Simulation summary

formula & space group & system & functional & remark & result & expt. \\
\hline
Ir2LaGe2 & P4/nmm & v_Ge^0 (5-fold site), 30-atom cell, μi = μi(pure element) & MACE-MPA-0 (machine-learned potential) & - & defect formation energy 3.26 eV & - \\
CrW2Se4Te2 & P3m1 & v_Se^0 (site 3 of 4), 36-atom cell, μi = μi(pure element) & mBEEF & doubtful: it includes the strain energy of another functional's geometry & defect formation energy 2.30 eV & - \\
antiperovskite Sr3SnO & Pm-3m & Lu substituting for Sr, 1 in 24 & HSE06 & - & calculated HOMO-LUMO gap 0.000 eV & - \\
BiMgBaF & P4/nmm & (100) slab, slab thickness = 7.0 Å & r2SCAN+D3(BJ)-ATM & - & EA 2.56 eV & - \\
Zr2Sc2N3 & C2/m & (001) slab, slab thickness = 5.4 Å & HSE06 & doubtful: it includes the strain energy of another functional's geometry & specific surface energy 2.14 J/m^2 & - \\
AuY7O12 & P1 & middle pair & PBE0 & doubtful: it includes the strain energy of another functional's geometry & E_int of the pair (< 0 for attraction) -1.773 eV & - \\
Pu3Si2 & P4/mbm & - & PBEsol & - & lattice parameter a 7.328 angstrom; cell parameter along the c axis 4.014 angstrom & a = 7.506, c = 4.064 Å (tetragonal) \\
ordered Cd0.5Hg0.5S0.25Te0.75 & Pmm2 & Cu_i^0, simulation box of 32 atoms & r2SCAN & - & largest atomic shift in the host crystal 0.271 angstrom & - \\
Pd3Co & R-3m & (11-20) slab, slab thickness = 5.4 Å & r2SCAN & - & density of states N(E) averaged over approximately EF ± 0.2 eV 0.935 states/eV per atom; spin polarisation in the vicinity of the Fermi level -58.01 %; maximum spin magnetic moment on a single atom 2.253 μ_B & - \\
Ti2ZnMnO6 & R3 & v_O^0 (site 2 of 2), simulation box of 40 atoms & HISS & - & calculated largest spacing between adjacent energy levels near the Fermi level 2.270 eV; calculated HOMO-LUMO gap 2.270 eV; M_tot per cell 20 μ_B; maximum spin magnetic moment on a single atom 4.367 μ_B & - \\
Sn2VTiS8 & P2/m & 2D sheet, 2L & TM & - & net magnetic moment μ 0.08 μB per atom & - \\
BaPtSi3 & I4mm & Ag substituting for Pt, 1 in 5 & r2SCAN+rVV10 & - & substitutional energy 2.11 eV & - \\
FeSi-type AlPd & - & - & PBEsol & - & density of states N(E) averaged over approximately EF ± 0.4 eV 0.267 states/eV per atom & - \\
Fe3V2Si & P63/mmc & (10-10) slab, slab thickness = 8.0 Å & r2SCAN & doubtful & density of states N(E) averaged over approximately EF ± 0.2 eV 0.791 states/eV per atom; spin polarisation in the vicinity of the Fermi level -19.50 %; maximum spin magnetic moment on a single atom 3.186 μ_B & - \\
ZnCu2Zr & Fm-3m & - & HSE06 & - & calculated E_gap 0.00 eV & - \\
Al2ZrSr3O9 & P-3m1 & Sn_Al, on 1 of 4 sublattice sites & r2SCAN & - & density of states N(E) averaged over approximately EF ± 0.4 eV 0.499 states/eV per atom & - \\